Computed values

crystal & space group & case & theory & remark & result \\
\hline
NbSi$_{2}$ & P6$_{2}$22 & rhodium diffusion by exchange with a vacancy, Nb-site substitutional–vacancy pair, vacancy also on the Nb site & DFT-r2SCAN & not checked against measurements; an upper bound; activation energies built on it missed their lab check & migration energy along [001] 4.92 eV; upper bound on the barrier to 3D long-range migration, E$_{m}$ 5.11 eV; highest saddle-point energy for solute jumps, relative to the most stable solute–vacancy pair 4.09 eV \\
Nb2N & P-31m & Sb migration by the vacancy mechanism, on Nb's site, paired with a vacancy of Nb & PBEsol on r2SCAN geometries & not checked against measurements; activation energies built on it missed their lab check & activation energy for migration within the (001) plane 4.02 eV; upper bound on the barrier to 3D long-range migration, E$_{m}$ 4.35 eV; highest saddle-point energy for solute jumps, relative to the most stable solute–vacancy pair 4.15 eV \\
Ta$_{4}$N$_{3}$ & I4/mmm & diffusion of interstitial titanium, NaCl-derived structure with ordered structural vacancies & RPBE on r2SCAN geometries & not checked against measurements & activation energy for migration within the (001) plane 2.36 eV; 3D migration barrier 2.51 eV; highest saddle-point energy along the Ti diffusion path relative to bulk Ti 8.99 eV \\
diffusion of B on interstitial sites along the (131) twin boundary in TiSi$_{2}$ of C54 type & - & a < b < c & DFT-r2SCAN & not checked against measurements & migration barrier along [10$\bar{1}$] 1.97 eV; in-plane migration barrier perpendicular to [10$\bar{1}$] 1.97 eV; minimum migration barrier over directions, relative to the bulk value 0.27 eV; migration barrier in the easiest direction minus the bulk's, plus the segregation energy -0.05 eV \\